IrPtGeSi (010) (#11) (thickness t = 5.4 Å) was studied in PET-OMat-S (machine-learned potential), where its γ_surf equals 1.49 J/m2.

Within DFT (PBEsol), w-indium nitride (11-20) (thickness t = 5.3 Å) is found to have a γ_surf of 1.49 J/m2.

The (110) surface of L10 CoNi (P4/mmm) (8.6 Å film) was studied in DFT (LDA) (remark: doubtful: it includes the strain energy of another functional's geometry), where its γ_surf equals 3.05 J/m2.

Within rev-vdW-DF2, the (001) surface of FeB-type TiSi (Pnma) (7.4 Å film) (remark: doubtful: it includes the strain energy of another functional's geometry) is found to have a γ_surf of 2.68 J/m2.

ordered LiTa0.5Nb0.5O3 (010) (#38) (thickness t = 6.6 Å) was studied in MACE-MPA-0 (machine-learned potential), where its γ_surf equals 0.25 J/m2.

Within WC, InGaO3 (0001) (#148) (thickness t = 19.1 Å) (remark: doubtful: it includes the strain energy of another functional's geometry) is found to have a γ_surf of 1.20 J/m2.

Within DFT (PBEsol), α-cesium perrhenate (001) (thickness t = 11.0 Å) is found to have a γ_surf of 0.12 J/m2.

Within SevenNet-0+D3(BJ) (machine-learned potential), 2H-copper indium oxide (11-20) (thickness t = 4.9 Å) is found to have a γ_surf of 1.02 J/m2.